Relaxed structures from a DFT study of Os on Al's site at the 1/2⟨110⟩ edge dislocation in Al (Fm-3m)

They can include metastable forms and reference structures, such as a clean host or a free molecule. Learned potentials proposed many of the starting structures, and made any amorphous part.

The defect in the dipole's cell (Al743Os), relaxed in PBEsol with the first 502 atoms held:
744
Lattice="44.2214 0 0 0.0733 27.8419 2.4589 0 0 9.8355" pbc="T T T"
Al 5.705 1.381 0.748
Al 17.616 1.38 0.744
Al 8.663 1.494 0.717
Al 11.652 1.538 0.703
Al 14.649 1.497 0.713
Al 35.269 0.74 0.849
Al 29.39 0.795 0.841
Al 38.201 0.826 0.834
Al 26.454 0.918 0.82
Al 41.128 0.952 0.814
Al 23.516 1.069 0.798
Al 44.054 1.094 0.795
Al 2.763 1.239 0.775
Al 20.571 1.227 0.774
Al 29.549 7.71 0.784
Al 26.724 7.805 0.781
Al 23.913 7.932 0.781
Al 43.688 7.966 0.775
Al 2.254 8.104 0.787
Al 21.132 8.079 0.795
Al 18.395 8.247 0.841
Al 4.997 8.258 0.827
Al 32.329 0.727 0.852
Al 7.69 8.405 0.917
Al 15.707 8.394 0.939
Al 10.361 8.413 1.019
Al 13.035 8.398 1.031
Al 7.086 3.719 1.524
Al 16.238 3.718 1.517
Al 10.112 3.793 1.476
Al 13.195 3.79 1.47
Al 33.798 3.027 1.644
Al 27.994 3.139 1.628
Al 30.898 3.052 1.641
Al 36.697 3.073 1.636
Al 39.597 3.172 1.621
Al 25.085 3.265 1.61
Al 42.499 3.298 1.605
Al 1.188 3.435 1.587
Al 22.164 3.411 1.589
Al 4.118 3.578 1.564
Al 19.221 3.568 1.561
Al 25.406 10.202 1.598
Al 22.637 10.352 1.61
Al 3.505 10.539 1.625
Al 19.889 10.521 1.634
Al 22.864 17.443 1.628
Al 20.097 17.596 1.641
Al 6.101 17.719 1.649
Al 17.312 17.719 1.646
Al 8.904 17.8 1.65
Al 11.71 17.828 1.65
Al 14.514 17.8 1.649
Al 6.241 10.697 1.658
Al 17.155 10.689 1.668
Al 8.977 10.79 1.696
Al 11.7 10.8 1.716
Al 14.421 10.78 1.704
Al 11.655 6.036 2.095
Al 8.524 6.027 2.199
Al 14.783 6.018 2.173
Al 5.454 5.922 2.335
Al 17.883 5.912 2.322
Al 32.364 5.342 2.441
Al 29.497 5.393 2.436
Al 35.23 5.352 2.439
Al 38.097 5.42 2.431
Al 26.625 5.492 2.425
Al 40.967 5.527 2.42
Al 23.745 5.62 2.411
Al 43.842 5.652 2.407
Al 2.512 5.784 2.388
Al 20.845 5.761 2.386
Al 24.095 12.63 2.425
Al 21.346 12.799 2.448
Al 24.37 19.717 2.442
Al 1.468 26.739 2.443
Al 22.008 26.727 2.445
Al 4.394 26.88 2.424
Al 19.069 26.879 2.423
Al 7.321 27.003 2.404
Al 16.133 27.007 2.401
Al 4.802 12.976 2.467
Al 18.598 12.964 2.473
Al 7.563 13.094 2.491
Al 10.326 13.146 2.512
Al 13.083 13.143 2.515
Al 15.841 13.085 2.497
Al 21.592 19.866 2.459
Al 4.633 19.992 2.464
Al 18.784 19.995 2.46
Al 7.463 20.091 2.46
Al 10.297 20.148 2.455
Al 13.13 20.15 2.454
Al 15.961 20.096 2.456
Al 27.911 26.417 2.5
Al 24.955 26.569 2.469
Al 42.76 26.595 2.463
Al 22.045 1.147 3.245
Al 1.297 1.166 3.244
Al 4.233 1.311 3.221
Al 19.095 1.305 3.219
Al 7.181 1.444 3.191
Al 16.135 1.446 3.186
Al 10.153 1.526 3.166
Al 13.155 1.528 3.164
Al 28.135 7.753 3.241
Al 25.316 7.866 3.239
Al 0.865 8.034 3.237
Al 22.517 8.003 3.244
Al 33.799 0.723 3.311
Al 30.859 0.752 3.307
Al 36.736 0.776 3.302
Al 27.922 0.852 3.29
Al 39.665 0.886 3.283
Al 24.986 0.992 3.268
Al 42.591 1.023 3.263
Al 3.632 8.179 3.261
Al 19.757 8.16 3.271
Al 6.349 8.34 3.325
Al 17.047 8.333 3.343
Al 22.78 15.08 3.26
Al 20.027 15.244 3.281
Al 6.145 15.385 3.292
Al 17.263 15.379 3.293
Al 8.927 15.467 3.3
Al 11.709 15.494 3.305
Al 14.488 15.464 3.302
Al 26.151 21.96 3.344
Al 23.22 22.108 3.301
Al 3.112 22.243 3.283
Al 20.329 22.245 3.282
Al 5.983 22.359 3.272
Al 8.851 22.444 3.263
Al 14.583 22.448 3.261
Al 17.453 22.364 3.269
Al 11.717 22.477 3.258
Al 9.027 8.428 3.433
Al 11.697 8.394 3.499
Al 14.37 8.41 3.452
Al 11.652 3.796 3.923
Al 2.65 3.506 4.036
Al 20.697 3.488 4.035
Al 17.735 3.647 4
Al 5.596 3.651 4.005
Al 8.59 3.769 3.958
Al 14.726 3.768 3.95
Al 32.348 3.03 4.102
Al 35.247 3.042 4.1
Al 29.447 3.089 4.094
Al 38.147 3.118 4.088
Al 26.541 3.199 4.078
Al 41.047 3.233 4.072
Al 23.627 3.337 4.059
Al 43.952 3.366 4.055
Al 26.798 10.138 4.054
Al 24.019 10.274 4.062
Al 21.261 10.434 4.079
Al 2.13 10.458 4.072
Al 4.874 10.62 4.099
Al 18.521 10.609 4.109
Al 15.787 10.747 4.146
Al 7.609 10.757 4.136
Al 24.239 17.359 4.075
Al 21.483 17.522 4.095
Al 4.702 17.663 4.107
Al 18.706 17.662 4.103
Al 7.502 17.765 4.108
Al 10.307 17.821 4.109
Al 13.113 17.821 4.108
Al 15.914 17.766 4.107
Al 24.828 24.307 4.126
Al 1.567 24.467 4.101
Al 21.895 24.46 4.102
Al 4.472 24.598 4.084
Al 18.979 24.6 4.082
Al 7.372 24.71 4.068
Al 16.072 24.715 4.065
Al 10.271 24.779 4.057
Al 13.17 24.782 4.056
Al 10.341 10.801 4.169
Al 13.059 10.794 4.173
Al 10.096 6.039 4.586
Al 13.213 6.032 4.57
Al 6.968 5.985 4.738
Al 16.353 5.978 4.715
Al 19.376 5.836 4.822
Al 3.973 5.853 4.828
Al 11.724 27.094 4.846
Al 33.797 5.339 4.899
Al 28.062 5.438 4.89
Al 30.931 5.361 4.898
Al 36.663 5.38 4.894
Al 39.532 5.47 4.885
Al 25.187 5.554 4.878
Al 42.403 5.588 4.873
Al 1.063 5.718 4.858
Al 22.299 5.689 4.859
Al 25.473 12.552 4.875
Al 22.72 12.714 4.894
Al 3.424 12.899 4.914
Al 19.973 12.884 4.919
Al 6.181 13.042 4.938
Al 17.221 13.032 4.944
Al 22.986 19.793 4.912
Al 20.191 19.933 4.919
Al 6.047 20.046 4.921
Al 17.374 20.05 4.917
Al 8.88 20.126 4.916
Al 14.546 20.129 4.914
Al 11.713 20.156 4.913
Al 26.432 26.49 4.943
Al 23.481 26.648 4.915
Al 44.226 26.667 4.911
Al 2.931 26.811 4.892
Al 20.538 26.804 4.893
Al 5.857 26.946 4.872
Al 17.601 26.947 4.871
Al 8.787 27.05 4.854
Al 14.664 27.054 4.852
Al 8.945 13.128 4.961
Al 14.462 13.121 4.967
Al 11.705 13.151 4.976
Al 29.393 26.355 4.975
Al 8.663 1.494 5.635
Al 11.652 1.538 5.621
Al 14.649 1.497 5.631
Al 26.454 0.919 5.738
Al 41.128 0.952 5.732
Al 23.516 1.069 5.716
Al 44.054 1.094 5.713
Al 2.763 1.239 5.692
Al 20.571 1.227 5.692
Al 5.705 1.381 5.666
Al 17.616 1.38 5.662
Al 29.549 7.71 5.702
Al 26.724 7.805 5.698
Al 23.913 7.932 5.698
Al 43.688 7.966 5.693
Al 2.254 8.104 5.704
Al 21.132 8.079 5.712
Al 4.997 8.258 5.745
Al 24.154 14.994 5.707
Al 21.405 15.164 5.73
Al 4.758 15.325 5.746
Al 18.647 15.317 5.747
Al 21.772 22.178 5.749
Al 4.548 22.304 5.736
Al 18.89 22.308 5.734
Al 7.418 22.407 5.726
Al 16.018 22.412 5.723
Al 10.284 22.468 5.719
Al 13.15 22.47 5.718
Al 32.329 0.727 5.77
Al 35.269 0.74 5.767
Al 29.39 0.795 5.759
Al 38.201 0.826 5.752
Al 18.395 8.247 5.759
Al 7.69 8.405 5.835
Al 7.536 15.433 5.756
Al 15.876 15.428 5.757
Al 10.318 15.488 5.762
Al 13.099 15.486 5.763
Al 24.678 22.036 5.776
Al 10.361 8.413 5.937
Al 13.035 8.397 5.948
Al 15.707 8.394 5.856
Al 7.086 3.719 6.442
Al 16.238 3.718 6.435
Al 10.112 3.792 6.393
Al 13.195 3.789 6.388
Al 27.994 3.139 6.546
Al 39.597 3.172 6.539
Al 25.085 3.265 6.528
Al 42.499 3.298 6.522
Al 1.188 3.435 6.505
Al 22.164 3.411 6.507
Al 4.118 3.578 6.481
Al 19.221 3.568 6.479
Al 25.406 10.202 6.516
Al 22.637 10.352 6.528
Al 3.505 10.539 6.543
Al 22.864 17.443 6.545
Al 20.435 24.532 6.55
Al 5.922 24.658 6.534
Al 17.525 24.662 6.532
Al 8.822 24.752 6.52
Al 11.72 24.79 6.514
Al 14.621 24.756 6.518
Al 33.798 3.027 6.561
Al 30.898 3.052 6.558
Al 36.697 3.073 6.554
Al 19.889 10.521 6.552
Al 6.241 10.697 6.576
Al 17.155 10.689 6.586
Al 8.977 10.79 6.614
Al 11.7 10.8 6.634
Al 14.421 10.78 6.622
Al 20.097 17.596 6.559
Al 6.101 17.719 6.567
Al 17.312 17.719 6.564
Al 8.904 17.8 6.567
Al 11.71 17.828 6.567
Al 14.514 17.8 6.566
Al 26.307 24.227 6.601
Al 23.359 24.385 6.572
Al 3.02 24.534 6.551
Al 11.655 6.036 7.013
Al 8.525 6.027 7.116
Al 14.782 6.018 7.09
Al 17.883 5.912 7.24
Al 38.097 5.42 7.349
Al 26.625 5.492 7.343
Al 40.967 5.527 7.338
Al 23.745 5.62 7.328
Al 43.842 5.652 7.325
Al 2.512 5.784 7.306
Al 20.845 5.761 7.304
Al 5.454 5.922 7.253
Al 24.095 12.63 7.343
Al 4.394 26.88 7.342
Al 19.069 26.879 7.341
Al 7.321 27.003 7.321
Al 16.133 27.007 7.319
Al 10.255 27.081 7.307
Al 13.195 27.084 7.307
Al 32.364 5.342 7.358
Al 29.497 5.393 7.354
Al 35.23 5.352 7.356
Al 21.346 12.799 7.365
Al 4.802 12.976 7.385
Al 18.598 12.964 7.391
Al 7.563 13.094 7.408
Al 10.326 13.146 7.43
Al 13.083 13.143 7.433
Al 15.841 13.085 7.415
Al 24.37 19.717 7.36
Al 21.592 19.866 7.376
Al 4.633 19.992 7.382
Al 18.784 19.995 7.377
Al 7.463 20.091 7.377
Al 10.297 20.148 7.373
Al 13.13 20.15 7.372
Al 15.961 20.096 7.374
Al 27.911 26.417 7.418
Al 24.955 26.569 7.387
Al 42.76 26.595 7.38
Al 1.468 26.739 7.361
Al 22.008 26.727 7.363
Al 4.233 1.311 8.139
Al 19.095 1.305 8.136
Al 7.181 1.444 8.108
Al 16.135 1.446 8.104
Al 10.153 1.526 8.083
Al 13.154 1.528 8.081
Al 33.799 0.723 8.229
Al 30.859 0.752 8.224
Al 36.736 0.776 8.219
Al 27.922 0.852 8.207
Al 39.665 0.886 8.2
Al 24.986 0.992 8.185
Al 42.591 1.023 8.18
Al 22.045 1.147 8.163
Al 1.297 1.166 8.161
Al 28.135 7.753 8.158
Al 25.316 7.866 8.156
Al 0.865 8.034 8.155
Al 22.518 8.003 8.161
Al 3.632 8.179 8.178
Al 19.757 8.159 8.188
Al 6.349 8.34 8.242
Al 22.78 15.08 8.178
Al 20.027 15.244 8.198
Al 6.145 15.385 8.21
Al 17.263 15.379 8.211
Al 8.927 15.467 8.218
Al 11.709 15.494 8.223
Al 14.488 15.464 8.22
Al 23.22 22.108 8.219
Al 3.112 22.243 8.201
Al 20.329 22.245 8.2
Al 5.983 22.359 8.19
Al 8.851 22.444 8.18
Al 14.583 22.448 8.178
Al 17.453 22.364 8.187
Al 11.717 22.477 8.176
Al 17.047 8.334 8.26
Al 26.151 21.96 8.262
Al 9.026 8.428 8.35
Al 11.697 8.394 8.416
Al 14.37 8.41 8.369
Al 11.652 3.796 8.841
Al 17.735 3.647 8.917
Al 5.597 3.651 8.922
Al 8.59 3.769 8.875
Al 14.726 3.768 8.867
Al 32.348 3.03 9.02
Al 35.247 3.042 9.017
Al 29.447 3.089 9.011
Al 38.147 3.118 9.005
Al 26.541 3.199 8.996
Al 41.047 3.233 8.989
Al 23.627 3.337 8.976
Al 43.952 3.366 8.972
Al 2.649 3.506 8.953
Al 20.697 3.488 8.953
Al 26.798 10.138 8.971
Al 24.019 10.274 8.979
Al 21.261 10.434 8.996
Al 2.13 10.458 8.99
Al 4.874 10.62 9.017
Al 18.522 10.609 9.026
Al 24.239 17.359 8.993
Al 21.483 17.522 9.012
Al 4.702 17.663 9.024
Al 18.706 17.662 9.021
Al 7.502 17.765 9.025
Al 10.307 17.821 9.026
Al 13.113 17.821 9.025
Al 15.914 17.766 9.024
Al 24.828 24.307 9.044
Al 1.567 24.467 9.018
Al 21.895 24.46 9.019
Al 4.472 24.598 9.001
Al 18.979 24.6 8.999
Al 7.372 24.71 8.985
Al 16.072 24.715 8.983
Al 10.271 24.779 8.975
Al 13.17 24.782 8.974
Al 15.787 10.747 9.063
Al 7.609 10.757 9.053
Al 10.341 10.801 9.086
Al 13.059 10.794 9.09
Al 10.095 6.039 9.503
Al 13.213 6.032 9.488
Al 16.352 5.978 9.631
Al 19.376 5.836 9.739
Al 3.973 5.853 9.745
Al 6.968 5.985 9.654
Al 33.797 5.339 9.816
Al 28.062 5.438 9.807
Al 30.931 5.361 9.815
Al 36.663 5.38 9.811
Al 39.532 5.47 9.802
Al 25.187 5.554 9.795
Al 42.403 5.588 9.79
Al 1.063 5.718 9.775
Al 22.299 5.689 9.777
Al 25.473 12.552 9.792
Al 22.72 12.714 9.812
Al 3.424 12.899 9.832
Al 19.973 12.884 9.837
Al 22.986 19.793 9.829
Al 20.191 19.933 9.836
Al 6.047 20.046 9.838
Al 17.374 20.05 9.834
Al 8.88 20.126 9.833
Al 14.546 20.129 9.831
Al 11.713 20.156 9.83
Al 23.481 26.648 9.833
Al 44.226 26.667 9.828
Al 2.931 26.811 9.81
Al 20.538 26.804 9.81
Al 5.857 26.946 9.79
Al 17.601 26.948 9.788
Al 8.787 27.05 9.771
Al 11.724 27.094 9.764
Al 14.664 27.054 9.77
Al 6.181 13.042 9.855
Al 17.221 13.032 9.861
Al 8.945 13.128 9.878
Al 14.462 13.122 9.884
Al 11.705 13.151 9.893
Al 29.393 26.355 9.893
Al 26.432 26.49 9.86
Al 24.154 14.994 10.624
Al 21.405 15.164 10.648
Al 7.418 22.407 10.643
Al 16.018 22.412 10.64
Al 10.284 22.468 10.636
Al 13.15 22.47 10.635
Al 4.758 15.325 10.664
Al 18.647 15.317 10.664
Al 7.536 15.433 10.673
Al 15.876 15.428 10.674
Al 10.318 15.488 10.68
Al 13.099 15.486 10.681
Al 24.677 22.036 10.693
Al 21.772 22.178 10.667
Al 4.548 22.304 10.654
Al 18.89 22.308 10.651
Al 17.525 24.662 11.449
Al 8.822 24.751 11.437
Al 11.72 24.79 11.431
Al 14.621 24.756 11.435
Al 26.307 24.227 11.519
Al 23.359 24.385 11.489
Al 3.02 24.534 11.468
Al 20.435 24.532 11.468
Al 5.922 24.658 11.452
Al 10.255 27.081 12.225
Al 13.195 27.084 12.224
Al 32.383 7.666 0.787
Al 35.218 7.673 0.788
Al 38.044 7.737 0.784
Al 40.872 7.843 0.777
Al 31.087 17.023 1.539
Al 33.842 16.99 1.54
Al 30.995 10.007 1.592
Al 33.805 9.993 1.597
Al 28.194 10.083 1.593
Al 36.603 10.057 1.596
Al 39.398 10.12 1.599
Al 42.195 10.236 1.596
Al 0.749 10.382 1.605
Os 36.503 17.001 1.578
Al 28.35 17.109 1.57
Al 39.181 17.135 1.589
Al 25.612 17.272 1.603
Al 41.97 17.304 1.625
Al 0.515 17.455 1.64
Al 3.302 17.599 1.646
Al 35.136 19.295 2.235
Al 32.479 19.397 2.192
Al 37.759 19.343 2.334
Al 29.796 19.41 2.284
Al 32.402 12.319 2.4
Al 29.627 12.375 2.402
Al 35.192 12.377 2.404
Al 37.964 12.447 2.414
Al 26.855 12.483 2.41
Al 40.748 12.507 2.422
Al 43.509 12.661 2.432
Al 2.045 12.821 2.446
Al 27.105 19.547 2.39
Al 40.453 19.57 2.414
Al 43.232 19.729 2.461
Al 1.81 19.865 2.466
Al 30.887 26.305 2.529
Al 33.892 26.268 2.53
Al 36.865 26.332 2.515
Al 39.816 26.446 2.485
Al 30.965 7.679 3.245
Al 33.798 7.659 3.247
Al 36.632 7.698 3.241
Al 39.463 7.782 3.239
Al 42.283 7.902 3.234
Al 33.765 14.634 3.211
Al 31.029 14.677 3.201
Al 28.28 14.77 3.214
Al 36.553 14.768 3.174
Al 25.527 14.912 3.236
Al 39.345 14.774 3.25
Al 42.079 14.938 3.261
Al 0.606 15.104 3.27
Al 3.37 15.256 3.282
Al 41.555 21.971 3.318
Al 0.237 22.112 3.296
Al 38.591 21.823 3.369
Al 35.504 21.725 3.513
Al 29.198 21.822 3.458
Al 32.361 21.766 3.58
Al 35.176 17.015 3.937
Al 32.459 16.99 3.985
Al 29.72 17.057 4.013
Al 37.848 17.072 3.974
Al 26.982 17.187 4.046
Al 29.593 10.039 4.053
Al 32.398 9.993 4.053
Al 35.203 10.001 4.051
Al 38.003 10.066 4.051
Al 40.801 10.173 4.057
Al 43.586 10.307 4.061
Al 40.581 17.206 4.057
Al 43.351 17.381 4.094
Al 1.906 17.53 4.102
Al 39.927 24.173 4.137
Al 42.872 24.323 4.118
Al 30.818 24.032 4.209
Al 33.92 23.996 4.222
Al 36.948 24.045 4.185
Al 27.795 24.149 4.161
Al 31.139 19.388 4.684
Al 33.806 19.384 4.656
Al 36.455 19.385 4.815
Al 28.455 19.464 4.801
Al 39.111 19.48 4.844
Al 31.011 12.339 4.863
Al 33.797 12.318 4.867
Al 28.237 12.422 4.864
Al 36.578 12.361 4.864
Al 39.359 12.448 4.881
Al 42.131 12.581 4.888
Al 0.669 12.739 4.897
Al 25.745 19.633 4.88
Al 41.84 19.643 4.894
Al 0.41 19.799 4.924
Al 3.219 19.931 4.923
Al 41.29 26.521 4.931
Al 32.389 26.271 4.989
Al 35.382 26.289 4.986
Al 38.343 26.383 4.956
Al 35.176 14.691 5.621
Al 37.935 14.756 5.643
Al 32.382 7.664 5.706
Al 35.217 7.675 5.704
Al 38.047 7.738 5.699
Al 40.874 7.84 5.695
Al 29.659 14.719 5.667
Al 32.412 14.66 5.663
Al 26.901 14.834 5.682
Al 40.698 14.862 5.715
Al 43.449 15.021 5.725
Al 1.99 15.179 5.734
Al 1.676 22.178 5.748
Al 27.652 21.885 5.846
Al 40.088 21.905 5.79
Al 43.014 22.041 5.762
Al 37.066 21.791 5.916
Al 30.786 21.781 5.991
Al 33.917 21.751 6.037
Al 30.996 10.011 6.513
Al 33.801 9.988 6.516
Al 36.604 10.031 6.513
Al 28.196 10.085 6.513
Al 39.402 10.112 6.517
Al 42.194 10.24 6.518
Al 0.749 10.384 6.525
Al 31.081 17.029 6.46
Al 33.796 17.001 6.451
Al 36.517 17.028 6.475
Al 28.344 17.11 6.489
Al 39.243 17.142 6.52
Al 25.611 17.273 6.521
Al 41.981 17.302 6.542
Al 0.525 17.455 6.557
Al 3.303 17.599 6.565
Al 29.298 24.078 6.642
Al 38.45 24.116 6.617
Al 41.407 24.255 6.582
Al 0.112 24.396 6.565
Al 32.361 24.011 6.682
Al 35.44 24.006 6.672
Al 32.455 19.422 7.117
Al 35.118 19.343 7.205
Al 29.787 19.413 7.204
Al 32.408 12.33 7.32
Al 35.187 12.336 7.324
Al 29.627 12.383 7.322
Al 37.968 12.399 7.331
Al 26.854 12.483 7.327
Al 40.741 12.521 7.341
Al 37.786 19.406 7.317
Al 27.1 19.547 7.309
Al 40.489 19.588 7.34
Al 43.508 12.668 7.351
Al 2.046 12.821 7.363
Al 43.241 19.73 7.375
Al 1.816 19.866 7.386
Al 30.885 26.304 7.441
Al 33.888 26.27 7.449
Al 36.864 26.326 7.432
Al 39.82 26.452 7.401
Al 31.061 14.697 8.127
Al 33.82 14.672 8.132
Al 36.556 14.69 8.082
Al 28.285 14.769 8.131
Al 30.965 7.68 8.163
Al 33.8 7.665 8.166
Al 36.632 7.7 8.161
Al 39.46 7.789 8.158
Al 42.283 7.903 8.153
Al 39.291 14.805 8.171
Al 25.529 14.91 8.155
Al 42.05 14.955 8.184
Al 0.601 15.101 8.188
Al 3.369 15.255 8.201
Al 41.565 21.987 8.229
Al 0.239 22.114 8.214
Al 38.604 21.856 8.29
Al 29.194 21.826 8.373
Al 32.346 21.781 8.511
Al 35.493 21.751 8.454
Al 32.467 17.034 8.923
Al 29.723 17.056 8.93
Al 29.596 10.043 8.971
Al 32.399 9.997 8.973
Al 35.207 10.007 8.975
Al 37.998 10.072 8.976
Al 40.797 10.179 8.976
Al 43.583 10.312 8.978
Al 35.18 16.995 8.987
Al 37.851 17.065 9.023
Al 26.982 17.183 8.964
Al 40.58 17.239 9.001
Al 43.35 17.378 9.009
Al 1.907 17.528 9.022
Al 42.877 24.329 9.033
Al 30.814 24.038 9.124
Al 33.909 24.006 9.145
Al 36.953 24.045 9.105
Al 27.794 24.15 9.079
Al 39.937 24.188 9.061
Al 31.116 19.411 9.609
Al 33.777 19.444 9.57
Al 36.456 19.285 9.73
Al 28.447 19.462 9.72
Al 31.018 12.349 9.776
Al 33.798 12.322 9.781
Al 28.239 12.424 9.781
Al 36.577 12.412 9.796
Al 39.353 12.456 9.799
Al 42.124 12.592 9.802
Al 0.668 12.741 9.815
Al 39.141 19.545 9.767
Al 25.742 19.632 9.799
Al 41.858 19.664 9.821
Al 0.411 19.796 9.842
Al 3.221 19.93 9.843
Al 32.381 26.276 9.909
Al 35.381 26.293 9.905
Al 38.346 26.387 9.876
Al 41.293 26.524 9.851
Al 29.666 14.719 10.578
Al 32.444 14.674 10.58
Al 35.202 14.733 10.603
Al 26.905 14.833 10.601
Al 37.906 14.804 10.624
Al 40.668 14.874 10.633
Al 43.442 15.022 10.637
Al 1.985 15.179 10.654
Al 40.102 21.926 10.719
Al 43.013 22.048 10.68
Al 1.675 22.177 10.666
Al 37.065 21.722 10.818
Al 27.653 21.886 10.764
Al 30.77 21.793 10.916
Al 33.921 21.765 10.974
Al 38.435 24.098 11.536
Al 41.411 24.258 11.509
Al 0.113 24.397 11.486
Al 32.359 24.012 11.602
Al 35.459 23.995 11.582
Al 29.299 24.081 11.561
